First-principles data

near-interface O interstitial in Al2O3/Si(001), 1.9 Å deep on the Si side of interface 2, lower Si(001)/Al2O3, 2 Si bonds at q = 0, 2 Si bonds at q = -2
functional: TASK
remark: one site in one model; a metastable level in HSE06; includes a wider rearrangement of the stack; its rebonding leaves an atom further out short of a bond; not converged with the cell's size; its depth differs with its charge; the same calculation in HSE06 missed its lab check
transition level above valence band of Si (-1/-2): 0.89 eV

interstitial H near the interface of HfO2/SiO2 on Si(110), 1.2 Å into the Si from interface 1, the upper (110) face of Si against SiO2, bonded to 1 O at charge +1, bonded to 1 Si at charge -1
functional: HSE06 hybrid DFT
remark: one site in one model; its depth differs with its charge; this method missed its lab check
transition level above valence band of Si (+1/-1): 1.00 eV
transition level below conduction band of Si (+1/-1): 0.12 eV
transition level above valence band of amorphous SiO2 (+1/-1): 4.54 eV
transition level below conduction band of amorphous SiO2 (+1/-1): 2.93 eV
transition level above valence band of amorphous HfO2 (+1/-1): 3.86 eV
transition level below conduction band of amorphous HfO2 (+1/-1): 1.70 eV

B_Si–H complex near the Si(001)/HfO2 interface, 0.0 Å into amorphous HfO2 from interface 1, the upper Si(001) face against HfO2
functional: HISS
remark: one site in one model; one charge is only metastable; the passivant doesn't stay bonded at the defect; the same calculation in HSE06 missed its lab check
transition level above valence band of Si (0/-1): 2.50 eV
transition level above valence band of Si (0/-2): 1.57 eV

O vacancy with added 2 H near the interface of SiO2 on Si(001) (model 3), within non-crystalline SiO2, 0.4 Å from interface no. 1
functional: HISS
remark: one site in one model; one charge is only metastable; the same calculation in HSE06 missed its lab check
transition level above valence band of Si (+2/0): -0.43 eV

V_N + H near the Si3N4/Si(001) interface, within non-crystalline Si3N4, 0.3 Å from interface no. 1
functional: HISS
remark: one site in one model; a metastable level in HSE06; the passivant doesn't stay bonded at the defect; the defect moves or rebonds away from this site; includes a wider rearrangement of the stack; the same calculation in HSE06 missed its lab check
transition level above valence band of Si (+2/+1): 1.18 eV

regular Si-Si bond with added H and OH near the interface of Si4O5N2 on Si(001), within non-crystalline Si4O5N2, 0.1 Å from interface no. 2
functional: HSE06 hybrid DFT
remark: one site in one model; a metastable level; a lower structure may be missing; its depth differs with its charge; this method missed its lab check
transition level above valence band of Si (+2/+1): 0.09 eV

interstitial O near the interface of Si2N2O on Si(001), 4.4 Å into the amorphous Si2N2O from interface 1, bonded to 2 Si at charge 0, bonded to 3 Si at charge -2
functional: r2SCAN meta-GGA
remark: one site in one model; one charge is only metastable; includes a wider rearrangement of the stack; not converged with the cell's size; the same calculation in HSE06 missed its lab check
transition level above valence band of Si (0/-2): 1.21 eV

O vacancy near the interface of ZrO2/SiO2 on Si(001), amorphous SiO2 at its second interface with ZrO2 (interface 3), 2.3 Å into the SiO2, Si coordination 2
functional: HSE06 hybrid DFT
remark: one site in one model; includes a wider rearrangement of the stack; not converged with the cell's size; this method missed its lab check
transition level above valence band of Si (+2/0): 0.03 eV
transition level below conduction band of Si (+2/0): 1.10 eV
transition level above valence band of amorphous ZrO2 (+2/0): 3.33 eV
transition level below conduction band of amorphous ZrO2 (+2/0): 1.74 eV
transition level above valence band of amorphous SiO2 (+2/0): 3.84 eV
transition level below conduction band of amorphous SiO2 (+2/0): 3.63 eV

interstitial hydrogen near the interfaces of a Hf0.5Zr0.5O2/SiO2 bilayer dielectric on Si(001), first SiO2/Hf0.5Zr0.5O2 interface (no. 2), 1.7 Å into the amorphous SiO2, 1 O bonding in the +1 charge state, 2 Hf bonding in the -1 charge state
functional: HSE06 hybrid DFT
remark: one site in one model; one charge is only metastable; this method missed its lab check
transition level above valence band of Si (+1/0): 2.81 eV
transition level below conduction band of Si (+1/0): -1.68 eV
transition level above valence band of amorphous SiO2 (+1/0): 6.41 eV
transition level below conduction band of amorphous SiO2 (+1/0): 1.06 eV
transition level above valence band of amorphous Hf0.5Zr0.5O2 (+1/0): 5.91 eV
transition level below conduction band of amorphous Hf0.5Zr0.5O2 (+1/0): -0.60 eV